Computed values

At the PBEsol ΔSCF on r2SCAN+rVV10 geometries level, a surface Ti atom (bonded to 8 Si, and to 2 C of the adsorbate; level with the adsorbate-free surface's top heavy atom) beside intact adsorbed C2H2 on clean C54 TiSi₂(001) surface (adsorbate coverage of 0.64 per nm²) (remark: its lab check passed, but had no case like this; the thin slab distorts; the surface is metastable, as it has a lower form; its calibration, in a metal, may not carry over) shows a Ti 2p3/2 core-level binding energy (CLBE, Fermi-level reference, aligned to one measured peak) of 453.68 eV. According to HSE06 ΔSCF on r2SCAN+rVV10 geometries, a Ti atom (in F3Ti; bonded to 3 F, and to 2 O of the surface) of the adsorbed product of the step O-H* + TiF4 → O-TiF3* + HF on anatase TiO₂(001) hydroxylated to 4.7 terminal OH groups/nm² (adsorbate coverage of 0.78 per nm²) (remark: its lab check passed, but had no case like this; the real surface's full reconstruction is left out; its calibration, in a metal, may not carry over; the product may have lower forms; less sure, as electrons probably drifted into a level that the hole pulls down; less sure for a transition metal in a compound) has a Ti 2p3/2 BE (vs. E_vac of the adsorbate-free surface, one-point calibration to experiment) of 464.44 eV.